compound  space group  functional  result
YLa3  R-3m, rhombohedral  DFT-r2SCAN  mean atomic volume 37.3 Å³ per atom
Pd2Ca3Ge3  Cmcm, orthorhombic  DFT-r2SCAN  DOS(EF) 0.59 per eV per atom
MoThTe2O9  C2/c, monoclinic  DFT-r2SCAN  ΔEf -2.13 eV per atom
Bi3CuHf2  P-4m2, tetragonal  DFT-r2SCAN  C11 131 GPa; C12 72.3 GPa; C13 59.6 GPa; C33 149 GPa; C44 36.2 GPa; C66 76.5 GPa
2H-NbLiS2  P63/mmc, hexagonal  DFT-r2SCAN  E(VB) − E(VB−1) 0.64 eV
Zn9Pd6Ca2  P6/mmm, hexagonal  DFT-r2SCAN  perceptual lightness L* 84; a* (CIELAB colour) 0.00; CIELAB b* 9; C*ab 9
Sn4In3Mg2  C2/m, monoclinic  DFT-r2SCAN  perceptual lightness L* 89; a* (CIELAB colour) 0.00; CIELAB b* -1; C*ab 1
TiYS3  Pnma, orthorhombic  DFT-r2SCAN  normalized volume derivative of the magnetic moment, (V/M)(dM/dV) 0.28; bulk modulus (K) 84.8 GPa
Sn2GaBa  P21/m, monoclinic  DFT-r2SCAN  mean Ba Bader volume 29.5 Å3; mean Ga Bader volume 23.4 Å3; mean Sn Bader volume 34.4 Å3
Au3Mg2  I4/mmm, tetragonal  DFT-r2SCAN  average Bader charge of Mg 1.63 e; average Bader charge of Au -1.09 e
Ra2Ge  Pnma  DFT-r2SCAN  ε1 at 633 nm 3.6; dielectric loss factor ε″ at 633 nm wavelength 22
α-FeSO4  Cmcm  r2SCAN+U  electron density-of-states effective mass 10 m_0; CB effective density of states at 300 K 8.2e+20 cm⁻³; separation between the lowest conduction band and the next one of the same spin 0.05 eV; density of states effective mass of holes 26 m_0; effective DOS Nv (T = 300 K) 3.3e+21 cm⁻³; spacing between the uppermost valence band and the next one of like spin 0.03 eV
La5CO4  Immm  DFT-r2SCAN  bandwidth of hyperbolic dispersion 0.00 eV; mean imaginary dielectric constant ε₂ due to interband transitions at wavelengths of 800 to 2500 nm 8.5
TiMgI4  P2/m, monoclinic  r2SCAN + spin-orbit coupling  MCA constant 0.059 MJ/m³; magnetocrystalline anisotropy (MCA) 0.076 meV per magnetic atom
Ba2CoRuO6  C2/m  r2SCAN+U  bulk/shear modulus ratio 2.21; longitudinal wave velocity 5.47 km/s; transverse elastic wave velocity vt 2.91 km/s; average sound speed v_avg 3.25 km/s; Debye temperature 408 K; κ_min 1.1 W m⁻¹ K⁻¹
PuRaCl6  R-3, rhombohedral  r2SCAN+rVV10 shifted to the HSE06 gap  RI at 589 nm (polarization ⊥ c) 1.80; index of refraction for c-polarized light (589 nm) 1.83